DFT results

| Compound | Space group | System | Functional | Remark | Result |
|---|---|---|---|---|---|
| Rb6HgSe4 | P63mc, #186 | (11-20)-oriented surface, terminated by Rb over RbSe, from the bulk band edges | r²SCAN+rVV10 | - | ionization potential 2.9 eV |
| karrooite (MgTi2O5) | - | Al_{Ti} | r²SCAN with HSE06 band edges | - | transition level above valence band (+2/+1) 0.75 eV; transition level below conduction band (+2/+1) 3.73 eV; transition level above valence band (+1/-1) 1.18 eV; transition level below conduction band (+1/-1) 3.30 eV |
| CaNb2O4 | Pbcm | interstitial H | HSE06 | - | transition level above valence band (+1/-1) 0.67 eV; transition level below conduction band (+1/-1) 1.40 eV |
| Be5Te3Se2 | I-4m2, #119 | self-trapped hole (STH) | r2SCAN | no self-trapped carrier was found | trapping energy 0.00 eV |
| GdB2C2 | P4/mbm, #127 | - | r2SCAN | - | volume 10 Å³/atom |
| chalcopyrite AgGaSe2 | I-42d | (110) surface, ending in Se over AgGa | r²SCAN+rVV10 | - | surface energy 0.5 J/m2 |
| CsP7 | Pbcm, #57 | (0 1 0)-oriented surface, terminated by P over 2 P, from the bulk band edges | HSE06 | - | ionization potential 5.0 eV |
| Ca2FeGaO5 | Pnma, #62 | (1 0 0)-oriented surface, terminated by 2 O over O, from the bulk band edges | r²SCAN+U | - | electron affinity 3.3 eV |
| pre-perovskite PbTiO3 | I4/m, #87 | Pb_{i} | HSE06 | - | transition level above valence band (+2/+1) 2.33 eV; transition level below conduction band (+2/+1) 1.19 eV; transition level above valence band (+1/0) 2.79 eV; transition level below conduction band (+1/0) 0.73 eV |
| C2H4CdN8O2 | P-1, #2 | self-trapped hole (STH) | r²SCAN+rVV10 | - | trapping energy 0.39 eV; level above valence band 1.06 eV; distortion energy 0.67 eV |
| Ti3BrCl7 | P1 | - | r²SCAN+U+rVV10 | - | nearest neighbours (Ti–Cl) 2.39 Å; nearest neighbours (Ti–Br) 2.62 Å |
| TiSi2O6 | C2/c, #15 | Si_{Ti} | r²SCAN with HSE06 band edges | - | transition level above valence band (+1/0) 1.17 eV; transition level below conduction band (+1/0) 4.04 eV |
| Y2Cu2O5 | Pna21, #33 | - | r2SCAN | - | magnetic moment 0.0 μB/atom |
| YWN3 | P21/m, #11 | V_{W} | r²SCAN with HSE06 band edges | - | zero phonon line (hole capture at charge +1) 1.65 eV; relaxation energy (hole capture at charge +1) 0.63 eV; mean phonon energy (hole capture at charge +1) 78 meV; classical barrier to nonradiative capture (hole capture at charge +1) 0.41 eV; emission peak if radiative (hole capture at charge +1) 1.02 eV; emission width at 300 K (hole capture at charge +1) 0.55 eV |
| CsDyS4 | P4/nbm, #125 | Cl_{S} | r²SCAN+rVV10 with HSE06 band edges | - | unpaired electrons (charge +1) 0.00; unpaired electrons (charge 0) 1; unpaired electrons (charge -1) 0.00 |
| SrMoF6 | R-3, #148 | (0001)-oriented surface, terminated by 3 F over Mo, from the bulk band edges | HSE06 | - | electron affinity 5.6 eV |
| CdZn2S3 | Cc | N on S's site, site 4a at 0.11 0.42 0.37 | HSE06 | - | transition level above valence band (+2/+1) 0.13 eV; transition level below conduction band (+2/+1) 2.69 eV; transition level above valence band (+1/0) 0.33 eV; transition level below conduction band (+1/0) 2.49 eV; transition level above valence band (0/-1) 0.50 eV; transition level below conduction band (0/-1) 2.32 eV |
| pseudowollastonite (CaSiO3) | C2/c, #15 | Li_{Ca}, site 4e at 0 0.66 0.25, in the growth that favours it most | r²SCAN with HSE06 band edges | further charges may be stable | formation energy with Fermi level at valence band top (charge 0) 2.06 eV; formation energy with Fermi level at valence band top (charge -1) 3.84 eV |
| αII-VO(PO4) | - | vanadium self-interstitial, in the growth that favours it most | r²SCAN+rVV10 with HSE06 band edges | further charges may be stable | formation energy with Fermi level in mid gap 0.65 eV |
| BiCuMgS3 | P21/m, #11 | (0 0 1)-oriented surface, terminated by S over S and Mg, from the bulk band edges | HSE06 | - | ionization potential 5.7 eV |
| ThCo2Sn2 | P4/nmm, #129 | (1 0 0)-oriented surface, terminated by ThCo2Sn2 over ThCo2Sn2 | r2SCAN | - | work function 4.1 eV |
| K2Ca6Si4O15 | P2/c, #13 | Ca_{K}, in the growth that favours it most | r²SCAN with HSE06 band edges | further charges may be stable | formation energy with Fermi level in mid gap -0.40 eV |
| BiV0.5As0.5O4 | I41/a, #88 | chemically disordered alloy | r2SCAN | - | volume 13 Å³/atom |
| NaAlSiO4 | Pca21 | P on Si's site, site 4a at 0.03 0.44 0.62, in the growth that favours it most | r²SCAN with HSE06 band edges | further charges may be stable | formation energy with Fermi level in mid gap -0.30 eV |
| Ba4CaMg | P4/mmm | (001) surface, ending in Ba over Mg | r2SCAN | - | work function 2.5 eV |
| CuGaTeS | Cc, #9 | V_{Te} | r²SCAN with HSE06 band edges | further charges may be stable | transition level above valence band (+2/0) 0.24 eV; transition level below conduction band (+2/0) 1.38 eV; transition level above valence band (0/-2) 1.13 eV; transition level below conduction band (0/-2) 0.50 eV |
| CaGeO3 perovskite | Pnma, #62 | N_{O}, site 8d at 0.21 0.54 0.71 | r²SCAN with HSE06 band edges | - | zero phonon line (hole capture at charge -1) 2.30 eV; relaxation energy (hole capture at charge -1) 1.04 eV; mean phonon energy (hole capture at charge -1) 59 meV; lower bound on the Huang Rhys factor (hole capture at charge -1) 17.7; classical barrier to nonradiative capture (hole capture at charge -1) 0.38 eV; emission peak if radiative (hole capture at charge -1) 1.26 eV |
| MgZnSe2 | P-4m2, #115 | V_{Se} | DD-RSH-CAM | - | transition level above valence band (+2/0) 2.21 eV; transition level below conduction band (+2/0) 1.52 eV; transition level above valence band (0/-1) 3.43 eV; transition level below conduction band (0/-1) 0.29 eV |
| Ba5P4 | Pnma, #62 | (0 1 0)-oriented surface, terminated by P over 2 Ba, from the bulk band edges | r²SCAN+rVV10 | - | ionization potential 4.2 eV |
| ErTiGe | P4/nmm, #129 | (0 0 1)-oriented surface, terminated by Er over Ge | r2SCAN | - | work function 2.8 eV |
| HgCdTe2 | Cm, #8 | V_{Te}, site 2a at 0.44 0 0.81, in the growth that favours it most | r²SCAN+rVV10 with HSE06 band edges | further charges may be stable | formation energy with Fermi level in mid gap 1.37 eV |
| EuMoO4F | P21/c | (100) surface, ending in O over half a plane of O, Mo, O and O, from the bulk band edges | HSE06 | - | electron affinity 6.7 eV |